Simulation summary

Crystal & Symmetry & Case & Theory & Remark & Result \\
\hline
gaseous Hf(OMe)4(SMe2) & - & name: (dimethyl sulfide)tetramethoxohafnium & ωB97M-V without VV10//ωB97X-D3(BJ) & not checked against measurements & mean static electronic polarizability ⟨α⟩ 23.5 Å^3 \\
beta-Si₃N₄ & P6₃/m & oxygen-vacancy pair (O_N–V_N), on N bonded to 3 Si at 1.73 Å on average and N bonded to 3 Si at 1.74 Å on average, magnetization 1 μB per cell at charge -1 and 0 μB per cell at charge -2 & HSE & such barriers missed their lab check, and real ones can be far lower & electron capture barrier from Marcus theory (initial charge state -1) 0.10 eV \\
ordered Hf₀.₅Zr₀.₅O₂ & Pc & lanthanum-yttrium pair (La_Hf–Y_Hf), polar orthorhombic phase, Hf and Zr in alternate (001) planes, charge -1, spin 1/2, about C1 symmetry, nucleus: O with 1 O at 2.13 Å, 1 Hf at 2.19 Å, 2 Zr at 2.19 to 2.28 Å and 1 Y at 2.38 Å, 2.13 Å from the atom with the most spin & r²SCAN on HSE06 geometries & this charge is never the stable one & ¹⁷O quadrupole coupling constant -5.82 MHz; Voronoi spin population of the atom 0.366 electrons \\
Ti(N(CH3)2)Cl adsorbed on Si/Ti-terminated C54-TiSi2(131) (axes a < b < c) & - & - & rev-vdW-DF2 & - & Bader net charge Q_ads 0.11 e; ΔΦ upon adsorption (1 adsorbate per 1.11 nm²) -0.46 eV; wavenumber of the stiffest harmonic adsorbate mode 3008 1/cm \\
gas-phase protolysis Rh(EtCp)(cod) + HI → Rh(cod)I + EtCpH & - & EtCpH: 1-ethylcyclopentadiene, cod: 1,5-cyclooctadiene & transition-state theory with Eckart tunneling on PBE0-D3(BJ)//ωB97X-D3(BJ) & the same calculation in ωB97M-V missed its lab check on rates & log10 k at 100 °C (high-pressure limit, k in cm³ molecule⁻¹ s⁻¹) -17.3; log10 k at 200 °C (high-pressure limit, k in cm³ molecule⁻¹ s⁻¹) -16.5; log10 k at 300 °C (high-pressure limit, k in cm³ molecule⁻¹ s⁻¹) -16.0; log10 k at 400 °C (high-pressure limit, k in cm³ molecule⁻¹ s⁻¹) -15.6 \\
alpha-Al₂O₃ & R-3c & scandium at the aluminum position (Sc_Al), q = -1, S = 1/2, n_def = 1 × 10²⁰ cm⁻³, T = 300 K, RTA solution, no scattering by free electrons or holes & PBEsol (partly with r²SCAN force constants) + T-matrix and Boltzmann transport & the same calculation in r2SCAN missed its lab check on dopants that give free carriers; the defect's scattering is probably a little low; leaves out scattering by the defect's spin or reorientation; sensitive to a small gap between the defect's levels & cut-off frequency below which phonon modes account for 50% of the lattice heat conduction 4.3 THz; phonon mean free path at 50% cumulative thermal conductivity 53 nm \\
C & Fd-3m & sulfur–vacancy pair (S_C–V_C), charge -1, spin 1/2, about D3d symmetry, nucleus: S with 6 C at 1.97 Å, part of the defect and with the most spin & PBEsol on HSE06 geometries & - & ³³S nuclear quadrupole coupling constant -13.2 MHz; Voronoi spin population of the atom 0.170 electrons \\
the reaction HCOOH* → HCO* + OH* on Rh(211) precovered with 2.8 CH2CHCH2 per nm² & - & 1.07 nm² cell & rev-vdW-DF2 & the layer rearranges into a higher form than its reference, and a lower one may exist & TS C···O distance (bond cleavage) 1.98 Å; imaginary frequency of the transition state (magnitude, rigid slab) 261 1/cm; q_ads(TS), net Bader charge -0.65 e; ZPE(TS) − ZPE(reactant state) -0.05 eV \\
O penetration into IrAl(110) (Al/Ir termination) & - & adsorbed oxygen at 5.9 atoms per nm² (3 per cell), only the most loosely bound atom leaving the adlayer, from its most favorable surface site to its most favorable site at most 2.15 Å below the surface & r²SCAN+rVV10 on rescaled rev-vdW-DF2 geometries & not checked against measurements; the saddle leads to a state with another adatom moved & overall classical barrier height (ZPE excluded) 2.90 eV \\
adsorption of SiH₂Cl₂ on fluorinated wurtzite ZnO(0001) carrying 5.6 bridging F per square nanometre & - & adsorbed without dissociation, 0.92/nm² & r²SCAN+rVV10 & not checked against measurements; the slab has an unscreened polarization field; at best metastable, as a reacted form is lower in r2SCAN+rVV10; a bond of the surface opens & E_slab+ads − E_slab − E_ads,free -1.16 eV \\
alpha-quartz GeO2 & P3121 & Ag on Ge's site & DD-RSH-CAM & - & shortest Ag–O separation, defect charge +1 1.97 Å; magnitude of the Ag displacement from its lattice site for defect charge +1 1.61 Å; shortest Ag–O separation, defect charge 0 1.94 Å; magnitude of the Ag displacement from its lattice site for defect charge 0 1.03 Å; shortest Ag–O separation, defect charge -1 1.98 Å; magnitude of the Ag displacement from its lattice site for defect charge -1 0.61 Å \\
an extra In atom in amorphous SiOₓ with x = 1.75 & - & charge +3, Fermi level at mid-gap, mean over cells' lowest sites & HSE06 on r²SCAN geometries & not checked against measurements; the glass is a bond-switching model & E_sol (ref. free In atom) 3.35 eV \\